Computed values

Within HSE06, W on C's site in C (Fd-3m) (charge +1, spin 1/2, about D2d symmetry, nucleus: C with 4 C at 1.52 to 1.54 Å, 5.06 Å from the atom with the most spin, mean of 8 alike) is found to have an isotropic ¹³C hyperfine coupling a of 1.35 MHz, an axial ¹³C hyperfine coupling b (A∥ = a + 2b) of 0.17 MHz and a net spin on the atom (in its Voronoi cell) of 0.001 electrons.